Simulation summary

- monoclinic ZrO2(010) between TiN(001) electrodes with 5.5 more O per nm², N atom (bonded to 5 Ti at 2.03 to 2.27 Å; 3.1 Å from the defect's centre; in the electrode's outer plane) at interstitial O (1.8 Å into the monoclinic ZrO2(010) from the electrode's outer plane) in a stack: PBEsol ΔSCF on r²SCAN geometries (remark: atoms' shifts narrowly missed their lab check; one small model of the interface; includes a wider rearrangement of the stack) core-level N 1s binding energy (from the Fermi level, calibrated to one measured line) 396.48 eV, core-level N 1s binding-energy shift (relative to the mean line inside the electrode without the defect) -0.92 eV, initial-state part of the N 1s shift (relative to the mean line inside the electrode without the defect) -0.90 eV, final-state (screening) part of the N 1s shift (relative to the mean line inside the electrode without the defect) -0.02 eV
- bare β-Si3N4(0001), surface N atom (bonded to 2 Si, and to O of the adsorbate; 0.2 Å below the adsorbate-free surface's top heavy atom) beside reacted O3 (split into O (on Si) and O2 (on N and Si)), coverage 0.67 per nm²: r²SCAN ΔSCF on r²SCAN+rVV10 geometries (remark: its lab check passed, but had no case like this; the surface is metastable, as it has a lower form; other products may be lower; less sure, as electrons probably drifted into a level that the hole pulls down) core-level N 1s binding energy (from the vacuum level of the adsorbate-free surface, calibrated to one measured line) 405.22 eV, core-level N 1s binding-energy shift (relative to the substrate's own line) 2.58 eV, final-state (screening) part of the N 1s shift (relative to the substrate's own line) -0.22 eV
- Ru(0001), with a quarter layer of O in hcp hollows (2×2), N atom (bonded to 2 C and Si) of intact adsorbed trimethyl(pyrrolidino)silane, coverage 0.99 per nm²: r²SCAN ΔSCF on r²SCAN+rVV10 geometries (remark: its lab check passed, but had no case like this) core-level N 1s binding energy (from the Fermi level, calibrated to one measured line) 398.04 eV
- silanol-terminated SiO2 (α-cristobalite, (101) face) with 4.9 single ≡Si–OH sites per nm², N atom (in C6H17HfN2Se; bonded to 2 C and Hf; one of 2 alike) of the adsorbed product of the step O-Hf(NEtMe)3* + H2Se → O-Hf(NEtMe)2(SeH)* + HNEtMe (earlier: Hf(NEtMe)4 binds at O-H and loses NEtMe as HNEtMe), surface coverage 0.61 nm⁻²: r²SCAN ΔSCF on r²SCAN+rVV10 geometries (remark: its lab check passed, but had no case like this; the product may have lower forms) core-level N 1s binding energy (from the vacuum level of the adsorbate-free surface, calibrated to one measured line) 402.76 eV
- bare Ir(111), N atom (bonded to H and 2 C, and to Ir of the surface) of intact adsorbed pyrrole, coverage 0.98 per nm²: RPBE ΔSCF on r²SCAN+rVV10 geometries (remark: its lab check passed, but had no case like this) core-level N 1s binding energy (from the Fermi level, calibrated to one measured line) 400.30 eV
- clean (10-10) surface of AlN, N atom (bonded to 2 C and Si, and to Al of the surface; one of 2 alike) of intact adsorbed SiMe2(NMe2)2, surface coverage 1.08 nm⁻²: PBEsol ΔSCF on r²SCAN+rVV10 geometries (remark: its lab check passed, but had no case like this; at best metastable, as a reacted form is lower) core-level N 1s binding energy (from the vacuum level of the adsorbate-free surface, calibrated to one measured line) 405.51 eV, core-level N 1s binding-energy shift (relative to the substrate's own line) 4.15 eV
- hydroxylated m-HfO2(-111) with terminal and bridging OH coverages of 2.3 and 2.3 nm⁻², N atom (in C4H12HfN2; bonded to 2 C and Hf) of the adsorbed product of the step O-H* + O-Hf(NMe2)3* → (O)2Hf(NMe2)2* + HNMe2 (earlier: Hf(NMe2)4 binds at O-H and loses NMe2 as HNMe2), surface coverage 0.76 nm⁻²: r²SCAN ΔSCF on r²SCAN+rVV10 geometries (remark: its lab check passed, but had no case like this; the product may have lower forms) core-level N 1s binding energy (from the vacuum level of the adsorbate-free surface, calibrated to one measured line) 402.62 eV
- bare Cu(111), N atom (in C3H11AlN; bonded to 3 C and Al) of reacted AlH3(NMe3) (split into C3H11AlN (on Cu) and H (on Cu)), coverage 1.14 per nm²: r²SCAN ΔSCF on r²SCAN+rVV10 geometries (remark: its lab check passed, but had no case like this; other products may be lower; the hole is probably overscreened in this small cell) core-level N 1s binding energy (from the Fermi level, calibrated to one measured line) 401.40 eV
- bare α-Al2O3(0001), N atom (bonded to 2 C and Si, and to Al of the surface) of intact adsorbed SiMe3(NMe2), coverage 0.73 per nm²: r²SCAN ΔSCF on r²SCAN+rVV10 geometries (remark: its lab check passed, but had no case like this) core-level N 1s binding energy (from the vacuum level of the adsorbate-free surface, calibrated to one measured line) 404.90 eV
- (2×1)-reconstructed Si(100) surface with one Si–OH and one Si–H per dimer, all Si–OH on the same side of the row, N atom (in C6H19N3Sn; bonded to 2 C and Sn; one of 2 alike) of reacted Sn(NMe2)4 (split into C6H19N3Sn (with H from the slab, on Si) and C2H6N (on Si)), surface coverage 0.85 nm⁻²: PBEsol ΔSCF on r²SCAN+rVV10 geometries (remark: its lab check passed, but had no case like this; other products may be lower) core-level N 1s binding energy (from the vacuum level of the adsorbate-free surface, calibrated to one measured line) 402.85 eV
- monoclinic HfO2(010) slab contacted on both sides by TiN(001), added N atom (bonded to 1 Ti at 1.90 Å and 2 Hf at 1.95 to 2.14 Å; 2.1 Å into the monoclinic HfO2(010) from the electrode's outer plane) at N on O's site (2.1 Å into the monoclinic HfO2(010) from the electrode's outer plane) in a stack: LAK ΔSCF on r²SCAN geometries (remark: atoms' shifts narrowly missed their lab check; one small model of the interface; the stack has a lower, rebuilt form; includes a wider rearrangement of the stack; atoms move off their sites) core-level N 1s binding energy (from the Fermi level, calibrated to one measured line) 395.76 eV, core-level N 1s binding-energy shift (relative to the mean line inside the electrode without the defect) -1.21 eV
- bare TiN(100), surface N atom (bonded to 5 Ti, and to Hf of the adsorbate; 0.2 Å above the adsorbate-free surface's top heavy atom) beside the adsorbed product of the step Hf(NEtMe)4 → Hf(NEtMe)3* + NEtMe*, coverage 0.86 per nm²: r²SCAN ΔSCF on r²SCAN+rVV10 geometries (remark: its lab check passed, but had no case like this; the product may have lower forms; the hole is probably overscreened in this small cell) core-level N 1s binding energy (from the Fermi level, calibrated to one measured line) 397.49 eV, core-level N 1s binding-energy shift (relative to the substrate's own line) 0.27 eV, final-state (screening) part of the N 1s shift (relative to the substrate's own line) 0.06 eV
- clean (110) surface of NiAl, N atom (bonded to N and O, and to Ni of the surface) of intact adsorbed N2O, surface coverage 1.08 nm⁻²: PBEsol ΔSCF on r²SCAN+rVV10 geometries (remark: its lab check passed, but had no case like this; at best metastable, as a reacted form is lower) core-level N 1s binding energy (from the Fermi level, calibrated to one measured line) 399.70 eV
- bare Mo(110), N atom (bonded to H and 2 C, and to Mo of the surface) of intact adsorbed imidazole, coverage 0.89 per nm²: r²SCAN ΔSCF on r²SCAN+rVV10 geometries (remark: its lab check passed, but had no case like this) core-level N 1s binding energy (from the Fermi level, calibrated to one measured line) 399.73 eV